Calculated properties

Compound; Symmetry; System; Functional; Remark; Result
non-crystalline Si3N4; -; Co_{Si}, averaged over sites; hybrid DFT (HSE06); "this method failed its lab check in oxides; a learned potential made the glass; only 1 of 6 sites gave a value"; effective Hubbard U in charge state -1 1.55 eV
FeIrBr6; P-31c; Ir-193 Mossbauer data; r²SCAN+rVV10; -; "Mössbauer quadrupole splitting of iridium 0.07 mm/s; iridium electric field gradient (Vzz) 0.49 ×10²¹ V/m²; EFG asymmetry (Ir) 0.00"
tetragonal perovskite strontium hafnate; -; Al_{Hf}, under the most favorable growth conditions for the defect; r²SCAN with HSE06 band edges; "further charges may be stable; The perfect crystal gains by a distortion that a defect or a carrier set off in another calculation, so it is probably unstable at 0 K, and these numbers are for the undistorted form"; E_form (EF at midgap) -0.10 eV
SrNi2Ir; R-3m; -; DFT (r2SCAN); -; "iridium electric field gradient (Vzz) 14.2 ×10²¹ V/m²; EFG asymmetry (Ir) 0.00; magnitude of e²qQ/h at the Ir site 279 MHz; highest nuclear quadrupole resonance frequency of iridium 140 MHz"
Sr2Eu(BO3)2; C2/m; -; r²SCAN+U; -; Weiss constant θ -1.1 K
Y2Zr3Ir2; C2/m; Ir-193 Mossbauer data; DFT (r2SCAN); -; "Mössbauer quadrupole splitting of iridium -4.31 mm/s; iridium electric field gradient (Vzz) -26.0 ×10²¹ V/m²; EFG asymmetry (Ir) 0.68"
CaZnO2; Pna21; -; DFT (r2SCAN); -; "one-dimensional r.m.s. amplitude of vibration of calcium atoms at 298 K 0.112 Å; one-dimensional r.m.s. amplitude of vibration of zinc atoms at 298 K 0.097 Å; one-dimensional r.m.s. amplitude of vibration of oxygen atoms at 298 K 0.107 Å"
Sr4AlNbO8; P21/c; v_{Nb}, under the most favorable growth conditions for the defect; r²SCAN with HSE06 band edges; further charges may be stable; "formation energy E_f of the defect with charge +1 for a Fermi level at the top of the valence band 3.29 eV; formation energy E_f of the defect with charge 0 for a Fermi level at the top of the valence band 4.35 eV; formation energy E_f of the defect with charge -1 for a Fermi level at the top of the valence band 5.66 eV; formation energy E_f of the defect with charge -2 for a Fermi level at the top of the valence band 8.13 eV; formation energy E_f of the defect with charge -3 for a Fermi level at the top of the valence band 10.29 eV; formation energy E_f of the defect with charge -4 for a Fermi level at the top of the valence band 12.68 eV"